{"compound": "hydroxylated wurtzite ZnO(0001), with 5.6 bridging OH per nm²", "system": "surface O atom (bonded to 2 Zn, and to Ga of the adsorbate; 0.1 Å above the adsorbate-free surface's top heavy atom) beside the adsorbed product of the step O-H* + O-GaMe2* → (O)2GaMe* + CH4 (earlier: GaMe3 binds at O-H and loses Me as CH4), coverage 0.92 per nm²", "method": "r2SCAN ΔSCF on r2SCAN+rVV10 geometries", "remark": "its lab check passed, but had no case like this; the slab has an unscreened polarization field; the slab's own field lowers the top's lines by roughly 0.2 eV against the substrate's; the product may have lower forms", "EB(O 1s) (adsorbate-free surface E_vac = 0, calibrated to one experimental line) [eV]": 532.41, "O 1s core-level shift with respect to the substrate line [eV]": -0.86, "O 1s core-level shift excluding final-state screening, relative to the same line of the substrate [eV]": -0.90}
{"compound": "amorphous gallium zinc oxide with an atomic Ga:Zn ratio of 1:5", "system": "O atom (bonded to 4 Zn; 3.51 Å from the defect) at an O vacancy (charge 0; the missing O was bonded to 4 Zn; nearest metals Zn at 1.5 Å, Zn at 1.5 Å, Zn at 1.9 Å, Zn at 2.4 Å and Zn at 3.4 Å)", "method": "DFT-r2SCAN", "remark": "such values missed their lab check; a learned potential made the glass", "C_Q (e²qQ/h) of ¹⁷O [MHz]": 3.13, "asymmetry ηQ of the quadrupole coupling tensor": 0.12}
{"compound": "α-cristobalite SiO2(101) with 4.9 single Si-OH groups per nm²", "system": "etch step (*O)SiF3 + HF(g) + H2O(g) → *OH + H2O(g) + SiF4(g) (HF breaking the last Si-O back bond, with H2O as the proton's relay; once the site has reacted with 2 HF), 1.63 nm² supercell", "method": "ωB97M-V//r2SCAN+rVV10 with a CCSD(T) cluster correction", "remark": "r2SCAN+rVV10 missed its lab check on barriers", "activation energy from the adsorbed state [eV]": 0.98, "energy of the TS referenced to the separated reactants [eV]": -0.15, "transition-state energy relative to the adsorbed products [eV]": 0.83, "overall barrier including desorption (largest rise from any state to a later one) [eV]": 1.07}
{"compound": "ordered In0.25Al0.75As", "space_group": "P-43m", "system": "substitutional beryllium on the aluminum site (BeAl), alloy with an ordered atomic arrangement", "method": "DFT-r2SCAN", "Bader charge of the Be atom in charge state -1 [e]": 1.58}
{"compound": "rutile GeO2", "space_group": "P42/mnm", "system": "Zn on Ge's site, net spin 3 μB at charge +1 and 2 μB at charge 0", "method": "HISS", "remark": "such values missed their lab check", "emission FWHM at 0 K for electron capture in charge state +1 [eV]": 0.57}
{"compound": "otherwise H-covered Si(110)", "system": "band of the Si-H stretch of SiH bonded to three Si (2 modes per cell) beside the reacting site before the step SiH2Cl2(g) → SiH2Cl* + Cl* (at two bonded surface atoms (bare Si and bare Si)), 1.3 nm² cell", "method": "DFT-PBEsol", "remark": "not checked against measurements", "integrated IR absorption intensity per cell, polarised along the surface normal [km/mol]": 14}
{"compound": "breaking of the silicon-oxygen (Si-O) bond of Si(C6H5)(OH)2-OSiH3, a cluster model of a low-k film or a silane monolayer, by H3PO4 in water", "system": "3 additional explicit water molecules, 1 M etchant, associative mechanism", "method": "ωB97M-V/SMD//B3LYP-D4", "remark": "this method missed its lab check", "E_elec(RC) rel. to isolated reactants [kJ/mol]": -50.2, "electronic energy change from the separated reactants to the first transition state (forming the Si-O bond) [kJ/mol]": -21.7, "electronic energy of the first intermediate (adduct) relative to the separated reactants [kJ/mol]": -25.1, "electronic energy of the second transition state (hydrogen transfer) with respect to the isolated reactants [kJ/mol]": 0.4, "INT2 (adduct) electronic energy relative to infinitely separated reactants [kJ/mol]": -9.7, "electronic energy ΔE of the third TS (rupture of the Si–O bond) measured from the isolated reactants [kJ/mol]": -4.9}
{"compound": "anatase titanium dioxide", "space_group": "I4_1/amd", "system": "substitutional cobalt on the titanium site (CoTi), charge -1, spin 2, about Cs symmetry, nucleus: Co with 6 O at 1.88 to 2.09 Å, part of the defect and with the most spin", "method": "r2SCAN on HSE06 geometries", "remark": "transition-metal guests' couplings missed their lab check; the orbital term is left out, and may be large; in a test radical the isotropic part was over 25% off the all-electron value", "⁵⁹Co isotropic hyperfine parameter a [MHz]": -137, "⁵⁹Co anisotropic HFCC T (A∥ = a_iso + 2T) [MHz]": 42.1}
{"compound": "silicon vacancy close to the interface between an Al2O3 overlayer and 4H-SiC(0001)", "system": "4.0 Å into the 4H-SiC from interface 2, the C face, (000-1), of 4H-SiC against Al2O3, at a site bonded to 4 C, Fermi level at the VBM of 4H-SiC, against Si", "method": "HISS", "remark": "one site in one model; the defect moves or rebonds away from this site; not checked against measurements", "defect formation energy E_f for q = +2 [eV]": 4.02, "defect formation energy E_f for q = +1 [eV]": 5.60}
{"compound": "interstitial Ga near the a-SiO2/a-InGaZnO4 interface in structure model 2", "system": "0.5 Å into the amorphous InGaZnO4 from interface 2, bonded to 5 O at charge +3, bonded to 1 In + 3 O at charge +1, Fermi level at the VBM of amorphous InGaZnO4, against α-Ga", "method": "DFT-HSE06", "remark": "one site in one model; includes a wider rearrangement of the stack; the defect moves or rebonds away from this site; its depth differs with its charge; a hybrid's energy for a metal is a doubtful reference; not checked against measurements", "defect formation energy E_f for q = +3 [eV]": -8.25}
{"compound": "gaseous NiH(dmamp)", "system": "name: (1-dimethylamino-2-methyl-2-propoxo)hydridonickel", "method": "PBE0-D3(BJ)//ωB97X-D3(BJ)", "remark": "not checked against measurements", "vertical IE [eV]": 8.21, "IE_ad [eV]": 7.77, "vertical EA [eV]": 0.40, "AEA [eV]": 0.77, "vertical electron detachment energy of the anion [eV]": 0.99}
{"compound": "0.25 ML O(fcc)/Ir(111)-(2×2)", "system": "Cl atom (bonded to Ge, and to Ir of the surface) of intact adsorbed GeCl4, surface coverage 0.98 nm⁻²", "method": "RPBE ΔSCF on r2SCAN+rVV10 geometries", "remark": "its lab check passed, but had no case like this; at best metastable, as a reacted form is lower", "Cl 2p3/2 binding energy (referenced to the Fermi level, calibrated to one measured line) [eV]": 198.31}
{"compound": "gaseous PH2SiH2Cl", "method": "ωB97X-D3(BJ)", "dipole moment [D]": 0.68}
{"compound": "amorphous-phase InGaZnO4", "system": "O atom (bonded to 2 In, 1 Ga and 1 Zn; 2.85 Å from the defect) at an O vacancy (charge +2; the missing O was bonded to 2 Ga and 1 Zn; nearest metals Zn at 2.1 Å, Ga at 2.4 Å, Zn at 2.9 Å, Ga at 2.9 Å and In at 3.1 Å)", "method": "HSE06 on r2SCAN geometries", "remark": "such values missed their lab check; a learned potential made the glass", "C_Q (e²qQ/h) of ¹⁷O [MHz]": 3.25}
{"compound": "Rh(100) with adsorbed CH2F2", "method": "r2SCAN+rVV10//rev-vdW-DF2", "remark": "the same calculation in rev-vdW-DF2 missed its lab check on binding energies", "ΔG of adsorption at 200 °C and a pressure of 10 Pa, harmonic adsorbate model [eV]": 0.71, "ΔG of adsorption at 300 °C and a pressure of 10 Pa, harmonic adsorbate model [eV]": 0.91, "ΔG of adsorption at 400 °C and a pressure of 10 Pa, harmonic adsorbate model [eV]": 1.11}
{"compound": "the aqueous cleavage of the Si-N bond of Si(SiH3)3-NHSiH3 (a cluster model of silicon-rich nitride) by HF with H3O⁺", "system": "3 further explicit waters, etchant at 1 mol/L, its parts already together, associative path", "method": "ωB97M-V/C-PCM//B3LYP-D4", "remark": "this method missed its lab check; no saddle was found, so a constrained structure stands in for it", "ΔG‡(TS2) with respect to the separated reactants for Si–N bond scission at 25 °C [kJ/mol]": 6.3}
{"compound": "amorphous gallium zinc oxide with an atomic Ga:Zn ratio of 1:1", "system": "H atom (of a hydroxyl; nearest O at 0.993 and 1.69 Å; its O has Zn at 1.91 Å (which has 4 O), Zn at 1.99 Å (4 O), Ga at 2.35 Å (5 O)) at interstitial H (charge +1; as a hydroxyl; nearest metals Zn at 2.2 Å, Zn at 2.5 Å, Ga at 2.7 Å, Zn at 2.7 Å and Ga at 2.8 Å)", "method": "HSE06 on r2SCAN geometries", "remark": "such values missed their lab check, which had only other elements; a learned potential made the glass; includes a lasting rearrangement of the glass", "quadrupolar coupling C_Q(²H) [MHz]": 0.210, "asymmetry ηQ of the quadrupole coupling tensor": 0.07}
{"compound": "tetragonal (P42/nmc) Hf0.25Zr0.75O2 with Y on 12.5% of the cation sites and compensating vacancies on 3.12% of the O sites", "system": "stress-free, one quasi-random Zr21Hf7Y4O62 cell", "method": "r2SCAN+rVV10", "mean Bader net atomic charge on yttrium [e]": 2.27}
{"compound": "4H-silicon carbide", "space_group": "P6_3mc", "system": "arsenic–beryllium complex (AsSi–BeSi), charge-state-specific ground-state geometry", "method": "DFT-HSE06", "remark": "not checked against measurements", "minimum principal component of the elastic dipole tensor for q = 0 (positive = expansive) [eV]": 0.3, "intermediate eigenvalue of the elastic dipole tensor in charge state 0 (positive for lattice expansion) [eV]": 2.9, "P1 in the 0 charge state (elastic dipole principal values ordered P1 ≥ P2 ≥ P3, positive for dilatation of the crystal) [eV]": 3.1}
{"compound": "AlN (10-10) face with all top aluminum sites singly occupied by NH2 and all top nitrogen sites singly occupied by hydrogen", "system": "C atom (bonded to 3 H and Al; C-Al 1.95 Å) of intact adsorbed AlMe2Cl, surface coverage 1.08 nm⁻²", "method": "PBEsol ΔSCF on r2SCAN+rVV10 geometries", "remark": "not checked against measurements", "C 1s photoelectron binding-energy shift ΔEb, taking C bonded to 3 H and Al in gaseous AlCl(CH3)2 as zero [eV]": -2.53}
{"compound": "β-Si3N4(0001) with 6.0 NH2 and 6.0 NH per nm²", "system": "band of the Si-N stretch of NH2 bonded to Si (mixed with the motion of the slab's own bonds; 3 modes per cell) at the reacting site after the step N-H* + SiMe3(NMe2) → N-SiMe2(NMe2)* + CH4, 1.5 nm² cell", "method": "r2SCAN+rVV10", "remark": "such values missed their lab check in r2SCAN+rVV10; the product may have lower forms", "harmonic vibrational frequency of the band's lowest mode [cm-1]": 829, "maximum harmonic wavenumber among the band's modes [cm-1]": 859}
{"compound": "amorphous-phase In2O3", "system": "O atom (neighbours In at 2.15 Å (which has 6 O), In at 2.16 Å (5 O), In at 2.19 Å (5 O), In at 2.33 Å (4 O); 2.47 Å from the defect) at an O vacancy holding two H (charge 0; as two H on metals; the missing O was bonded to 4 In; nearest metals In at 2.0 Å, In at 2.2 Å, In at 2.3 Å, In at 2.4 Å and In at 3.3 Å)", "method": "HSE06 on r2SCAN geometries", "remark": "such values missed their lab check; a learned potential made the glass", "C_Q (e²qQ/h) of ¹⁷O [MHz]": 2.57, "asymmetry ηQ of the quadrupole coupling tensor": 0.47}
{"compound": "ordered Ga0.5Al0.5Sb", "space_group": "P-4m2", "system": "substitutional calcium on the aluminum site (CaAl), alloy with an ordered atomic arrangement", "method": "DFT-HSE06", "remark": "spin-orbit coupling matters here, and is left out; may be too deep; not checked against measurements", "(0/-) thermodynamic transition level above the valence band edge [eV]": 0.17, "(0/-) thermodynamic transition level below the conduction band edge [eV]": 0.92}
{"compound": "a free-standing (100) film of 6 cation layers cut from β (C2/m) Ga2O3", "system": "indexed on a 12.2 × 3.0 × 5.8 Å cell, 2×1 cell, bare, doped with 1 In for Ga per 35 Å² cell, dopants in the middle layers", "method": "r2SCAN+rVV10", "remark": "not checked against measurements", "average effective coordination number (ECN) of indium atoms": 5.9, "average In bond length [Å]": 2.124, "⟨q_Bader⟩ of In [e]": 1.98, "average change in host bond vectors far from the dopant sites [Å]": 0.01}
{"compound": "hexagonal 2H-WSe2 (P63/mmc) with W sites 4.17% occupied by Fe (6.7×10²⁰ dopants/cm³)", "system": "bulk layered structure, periodic neutral dopants, host r2SCAN+rVV10 lattice, Wyckoff site symmetry -6m2, SOC off", "method": "LAK on r2SCAN+rVV10 geometries", "remark": "not checked against measurements; another form is close in energy, and other methods may prefer it; the valence band edge is ill-defined", "change in energy with doping of the lowest level split from the top of the valence band, for majority spin [eV]": -0.175, "majority-spin VB edge spectral weight in the lowest split component [%]": 69, "shift of the second-lowest majority-spin VBM-derived level upon doping [eV]": 0.692, "majority-spin spectral weight of the second-lowest level of the split valence band edge [%]": 27}
{"compound": "gaseous La(NH2)(OEt)2", "system": "name: amidodiethoxolanthanum", "method": "G0W0@ωB97X-D3(BJ)//ωB97X-D3(BJ)", "remark": "not checked against measurements", "ionization energy of occupied level 1, counted from the highest, degenerate levels grouped [eV]": 8.5, "ionization energy of occupied level 2, counted from the highest, degenerate levels grouped [eV]": 9.4, "ionization energy of occupied level 3, counted from the highest, degenerate levels grouped [eV]": 9.6, "ionization energy of occupied level 4, counted from the highest, degenerate levels grouped [eV]": 11.2, "ionization energy of occupied level 5, counted from the highest, degenerate levels grouped [eV]": 12.7, "ionization energy of occupied level 6, counted from the highest, degenerate levels grouped [eV]": 12.9}
{"compound": "hydroxylated m-HfO2(001) at a bridging OH coverage of 7.6 nm⁻²", "system": "F atom (bonded to N; one of 3 alike) of intact adsorbed NF3, surface coverage 0.95 nm⁻²", "method": "PBEsol ΔSCF on r2SCAN+rVV10 geometries", "remark": "not checked against measurements; at best metastable, as a reacted form is lower; less sure, as electrons probably drifted into a level that the hole pulls down", "F 1s core-level shift (CLS) from the line of F bound to N in gas-phase NF3 [eV]": -1.26}
{"compound": "amorphous In-Ga-Zn-O (In:Ga:Zn = 1:3:2)", "system": "Ga atom (bonded to 4 O at 1.83 to 1.94 Å), undefected host, quenched structure no. 8", "method": "HSE06 on r2SCAN geometries", "remark": "such values missed their lab check; a learned potential made the glass", "⁷¹Ga quadrupolar coupling constant C_Q [MHz]": -27.8}
{"compound": "ordered Hf0.5Zr0.5O2", "space_group": "Cmmm", "system": "substitutional rhodium on the hafnium site (RhHf)", "method": "DFT-HSE06", "remark": "a charge may not be stable; the carriers may be the host's own; a further charge may be stable", "highest stable charge state [e]": 3}
{"compound": "Sb at the Σ5 (310)/[001] symmetric tilt GB in body-centred cubic Mo", "system": "solute concentration at the boundary of 1 atom/0.78 nm²", "method": "DFT-r2SCAN", "remark": "not checked against measurements", "E_seg^FS (substitutional site in bulk Mo → most stable site on either fracture surface, negative = bound) [eV]": -3.44}
{"compound": "SiH3CH3 adsorbed on the Si-terminated (011) surface of MnP-type RhSi (axes b < a < c) with 8.8 Cl per nm² adsorbed beforehand", "system": "supercell area of 1.58 nm²", "method": "rev-vdW-DF2", "remark": "a pose with a barely broken bond is lower; an adsorbed state may be short-lived", "internal C-H bond length of the adsorbate [Å]": 1.10, "internal C-Si bond length of the adsorbate [Å]": 1.88, "max. Si-H bond length (adsorbate) [Å]": 1.50}
{"compound": "Pt(OH)F5 + H2O → Pt(OH)2F4 + HF (gas-phase protonolysis)", "method": "PBE0-D3(BJ)//ωB97X-D3(BJ)", "remark": "the same calculation in ωB97M-V missed its lab check on transition metals' reaction enthalpies; strong spin-orbit coupling is left out", "molar reaction enthalpy ΔrH at T = 298 K [kJ/mol]": -68.0}